## C_O+H near the a-SiO2/a-InGaZnO4 interface (model 2), depth in a-InGaZnO4 = 6.6 Å, relative to interface 1
HSE results
remark: one site in one model; a metastable level; the glass itself may hold the carrier; includes a wider rearrangement of the stack; this method missed its lab check
trap energy E_T − E_V for the +2/+1 transition, with respect to the a-InGaZnO4 valence band: 2.16 eV